Computed values

PtCu(110) surface (space group P4mm), slab thickness = 5.8 Å by PBE → density of states within about 0.2 eV of the Fermi level 0.909 states/eV per atom
WMo₂Ge₄Si₂ (space group C2/m) by PBEsol → density of states within about 0.2 eV of the Fermi level 0.173 states/eV per atom
WTiC₂, (112̄0) thin film, around 8 Å thick, {110} surface in the parent cubic setting, substitutional Hf on the outermost Ti sites by PBEsol → density of states within about 0.2 eV of the Fermi level 0.478 states/eV per atom
SnGe (space group R3̄m) by PBE (remark: doubtful) → density of states within about 0.2 eV of the Fermi level 0.058 states/eV per atom
B1 yttrium antimonide by AM05 → density of states within about 0.2 eV of the Fermi level 0.150 states/eV per atom
Y₃Au₂(100) surface (space group P4/mbm), slab thickness = 8.0 Å by PW91 → density of states within about 0.2 eV of the Fermi level 1.157 states/eV per atom
SnPtTe4 (space group C2/m), (100) surface, 10.9 Å film by PBEsol → density of states within about 0.2 eV of the Fermi level 0.347 states/eV per atom
L10 NiFe (space group P4/mmm), (110) surface, 8.9 Å film by LDA → density of states within about 0.2 eV of the Fermi level 1.018 states/eV per atom, largest spin moment on one atom 2.875 μB
C14 ScMn₂(101̄0) surface (space group P6₃/mmc), slab thickness = 8.4 Å by r2SCAN (remark: doubtful) → density of states within about 0.2 eV of the Fermi level 0.795 states/eV per atom
BeFeCoSi(110) surface (space group F4̄3m), slab thickness = 5.6 Å by LDA (remark: doubtful) → density of states within about 0.2 eV of the Fermi level 1.077 states/eV per atom
titanium monosilicide(010) surface (space group Cmmm), slab thickness = 10.3 Å by PBEsol → density of states within about 0.2 eV of the Fermi level 0.735 states/eV per atom
cubic Heusler Mn₃Ge(110) surface (space group Fm3̄m), slab thickness = 8.0 Å by PBE (remark: doubtful) → density of states within about 0.2 eV of the Fermi level 0.971 states/eV per atom, spin polarisation near the Fermi level 11.31 %, largest spin moment on one atom 2.238 μB